Computed values

* NiAs-type MoN (space group P6<sub>3</sub>/mmc), (0001) biaxial strain, ε = +0.75%: LDA density of states within about 0.2 eV of the Fermi energy 0.454 states/eV per atom, ⟨v<sub>F</sub>⟩ 7.074 10⁵ m/s
* NiFe (space group Pm-3m): WC density of states within about 0.2 eV of the Fermi energy 1.540 states/eV per atom, DOS spin polarization near E<sub>F</sub> -81.70 %, highest spin moment of any atom 2.694 μB [experiment: Fe0.5Ni0.5 (alloy, Fm-3m): ordered moment 2.54 μB (single crystal, for Fe, 300 K, disordered, neutron scattering)]
* Sn2Al (space group I4/mmm): PBE+D3 density of states within about 0.2 eV of the Fermi energy 0.573 states/eV per atom
* CoZrF<sub>6</sub> (space group Fm-3m), in the unit cell of CrZrF<sub>6</sub>: PBE density of states within about 0.2 eV of the Fermi energy 0.918 states/eV per atom, DOS spin polarization near E<sub>F</sub> -100 %, highest spin moment of any atom 2.725 μB